Crystal  Symmetry  System  Theory  Result
Ca2BaBr6 (11-20)  P-31m, trigonal  film thickness 3.7 Å  HSEsol  calculated Eg (direct) 5.294 eV
Pd3Hf5 (110)  P4/mmm, tetragonal  film thickness 9.1 Å  r²SCAN+SOC  calculated energy gap 0.00 eV